Calculated properties

According to LDA, a (010) slab of AgCuNiSn in P21/m (4.3 Å slab) has an electronic density of states near the Fermi level (within about 0.2 eV) of 0.617 states/eV per atom.
According to PBEsol, Ru5Pt4 in I4/mmm has an electronic density of states near the Fermi level (within about 0.2 eV) of 0.875 states/eV per atom.
At the r2SCAN level, SiSn in Pmna shows an electronic density of states near the Fermi level (within about 0.2 eV) of 0.076 states/eV per atom.
At the vdW-DF3-opt1 level, a (110) slab of Ti3Cu2Ga in P4/mmm (7.9 Å slab) shows an electronic density of states near the Fermi level (within about 0.2 eV) of 1.319 states/eV per atom.
According to SOGGA, Pd2NiTe6 in P-31m (remark: doubtful) has an electronic density of states near the Fermi level (within about 0.2 eV) of 0.427 states/eV per atom.
According to PBEsol, a (100) slab of Pt4Ni3Sn in I4/mmm (5.8 Å slab) has an electronic density of states near the Fermi level (within about 0.2 eV) of 1.391 states/eV per atom, a DOS spin polarization near E_F of -40.02 % and a largest local magnetic moment (spin contribution) of 0.563 Bohr magnetons.
According to PBEsol, a (010) slab of Ti3Ru in Cmcm (13.3 Å slab) has an electronic density of states near the Fermi level (within about 0.2 eV) of 1.101 states/eV per atom.
According to HISS, La2Fe3 in P-3m1 has an electronic density of states near the Fermi level (within about 0.2 eV) of 0.664 states/eV per atom, a DOS spin polarization near E_F of -32.18 % and a largest local magnetic moment (spin contribution) of 2.788 Bohr magnetons.
At the PBEsol level, SnAs in I4mm shows an electronic density of states near the Fermi level (within about 0.2 eV) of 0.278 states/eV per atom and an average band velocity magnitude at E_F of 13.12 10⁵ m/s.
At the LDA level, the (11-20) surface of Y2SiSe in R-3m (10.1 Å film) shows an electronic density of states near the Fermi level (within about 0.2 eV) of 0.607 states/eV per atom.
According to PBEsol, a (110) slab of Nb5IrRh4 in P4/mmm (6.0 Å slab) has an electronic density of states near the Fermi level (within about 0.2 eV) of 1.043 states/eV per atom.
According to r2SCAN, Ag3Sn in I4/mmm has an electronic density of states near the Fermi level (within about 0.2 eV) of 0.276 states/eV per atom and an average band velocity magnitude at E_F of 9.585 10⁵ m/s.
At the MS1 level, a (010)-oriented film of CrIrNi (film thickness ~8 Å, plane indexed on the ordered lattice) shows an electronic density of states near the Fermi level (within about 0.2 eV) of 0.943 states/eV per atom.
According to HSE12s, a (10-10)-oriented film of Co2Ni2Cu (film thickness ~8 Å, plane indexed on the ordered lattice) has an electronic density of states near the Fermi level (within about 0.2 eV) of 0.225 states/eV per atom, a DOS spin polarization near E_F of 7.31 % and a largest local magnetic moment (spin contribution) of 2.521 Bohr magnetons.
At the HSEsol+SOC level, a (001) slab of NiGe in P4/nmm (19.2 Å slab) (remark: doubtful) shows an electronic density of states near the Fermi level (within about 0.2 eV) of 0.402 states/eV per atom.
At the HSE06 level, TiMoC in R3m shows an electronic density of states near the Fermi level (within about 0.2 eV) of 0.494 states/eV per atom and an average band velocity magnitude at E_F of 3.047 10⁵ m/s.
At the HSE06 level, delta-Pd2Al3 shows an electronic density of states near the Fermi level (within about 0.2 eV) of 0.195 states/eV per atom.
At the r2SCAN+D3(BJ)+SOC level, a (010) slab of Ti7Rh in Immm (11.2 Å slab) shows an electronic density of states near the Fermi level (within about 0.2 eV) of 1.395 states/eV per atom.
At the r2SCAN+SOC level, the (001) surface of IrPtGe2 in P21/m (12.4 Å film) shows an electronic density of states near the Fermi level (within about 0.2 eV) of 0.359 states/eV per atom.
According to r2SCAN, a (001)-oriented film of ErTiGe (approx. thickness 8 Å, La instead of the outermost Er) has an electronic density of states near the Fermi level (within about 0.2 eV) of 0.523 states/eV per atom, a DOS spin polarization near E_F of 6.14 % and a largest local magnetic moment (spin contribution) of 0.773 Bohr magnetons.
At the LDA level, a (010) slab of Y6Bi5Te in C2/m (19.8 Å slab) shows an electronic density of states near the Fermi level (within about 0.2 eV) of 0.352 states/eV per atom.
At the TASK level, Y4NbN5 in I4 shows an electronic density of states near the Fermi level (within about 0.2 eV) of 0.279 states/eV per atom.
At the HSE06 level, ScCu4P2 in R-3m shows an electronic density of states near the Fermi level (within about 0.2 eV) of 0.131 states/eV per atom.
According to HSE06, a (100) slab of Pd3AuIn in Cmcm (9.2 Å slab) has an electronic density of states near the Fermi level (within about 0.2 eV) of 0.340 states/eV per atom.
According to EV93, a (10-10) film of Sr2RhGa6 (about 10 Å thick (on the ordered crystal's own axes), with Sn for the outermost Ga) has an electronic density of states near the Fermi level (within about 0.2 eV) of 0.403 states/eV per atom.
At the HSE06 level, a (110) slab of YAuAgIn in F-43m (4.9 Å slab) shows an electronic density of states near the Fermi level (within about 0.2 eV) of 0.406 states/eV per atom.
At the r2SCAN level, the (110) surface of FePtCu2 in P4mm (9.5 Å film) shows an electronic density of states near the Fermi level (within about 0.2 eV) of 0.548 states/eV per atom, a DOS spin polarization near E_F of -35.41 % and a largest local magnetic moment (spin contribution) of 3.251 Bohr magnetons.
At the optPBE-vdW level, a (10-10) slab of ZrAgAl in P-62m (17.6 Å slab) shows an electronic density of states near the Fermi level (within about 0.2 eV) of 0.741 states/eV per atom.
According to MS1, a (010) slab of GaAlAsSb in Cm (8.0 Å slab) has an electronic density of states near the Fermi level (within about 0.2 eV) of 0.456 states/eV per atom.
According to HSE06, Nb2WMo in Fm-3m has an electronic density of states near the Fermi level (within about 0.2 eV) of 0.506 states/eV per atom and an average band velocity magnitude at E_F of 9.099 10⁵ m/s.
At the LDA level, a (100) slab of TiCoGe2 in P4/nmm (7.4 Å slab) shows an electronic density of states near the Fermi level (within about 0.2 eV) of 0.649 states/eV per atom.
At the optB88-vdW level, Mo2Ru5 in R-3m shows an electronic density of states near the Fermi level (within about 0.2 eV) of 1.173 states/eV per atom.